Simulation summary

PBEsol on r2SCAN+rVV10 geometries predicts that perovskite SrTiO3 with 2 Bi for Sr and 2 Sc for Ti in 8 formula units (one quasi-random cell, stress-free, space group Cc, pseudocubic axes a ≤ b ≤ c) (remark: not checked against measurements) has an avg. Ti Born effective charge (BEC, aa component) of 6.53 e, an average Z*bb(Ti) of 6.00 e, an average c-axis Born charge of titanium of 6.00 e, an avg. Sc Born effective charge (BEC, aa component) of 3.91 e, an average Z*bb(Sc) of 4.60 e and an average c-axis Born charge of scandium of 4.60 e. PBEsol on r2SCAN+rVV10 geometries gives the 24-formula-unit anatase TiO₂ cell containing 2 Ga_Ti and 1 oxygen vacancy (V_O) (minimum-energy configuration among those sampled, fully optimized, Pm symmetry, axes as in undistorted anatase, ordered a ≤ b) (remark: not checked against measurements) an avg. Ti Born effective charge (BEC, aa component) of 6.34 e, an average Z*bb(Ti) of 6.22 e, an average c-axis Born charge of titanium of 5.61 e, an avg. Ga Born effective charge (BEC, aa component) of 4.32 e, an average Z*bb(Ga) of 2.84 e and an average c-axis Born charge of gallium of 3.74 e. PBEsol on r2SCAN+rVV10 geometries gives a rutile TiO₂ supercell (16 formula units) with 1 Gd and 1 Ta substituting for Ti atoms (space group Cm, lowest-energy configuration sampled, fully relaxed at zero pressure, a ≤ b in the parent rutile frame) (remark: not checked against measurements; the rutile cell can't hold a distortion that may lower it) an avg. Ti Born effective charge (BEC, aa component) of 6.12 e, an average Z*bb(Ti) of 6.12 e, an average c-axis Born charge of titanium of 7.29 e, an avg. Gd Born effective charge (BEC, aa component) of 4.39 e, an average Z*bb(Gd) of 4.39 e and an average c-axis Born charge of gadolinium of 4.99 e. PBEsol on r2SCAN+rVV10 geometries predicts that perovskite PbTiO3 with 6 Zr for Ti in 8 formula units (one quasi-random cell, stress-free, space group Cc, pseudocubic axes a ≤ b ≤ c) (remark: not checked against measurements) has an avg. Ti Born effective charge (BEC, aa component) of 5.55 e, an average Z*bb(Ti) of 5.55 e, an average c-axis Born charge of titanium of 5.14 e, an avg. O Born effective charge (BEC, aa component) of -3.14 e, an average Z*bb(O) of -3.14 e and an average c-axis Born charge of oxygen of -3.05 e.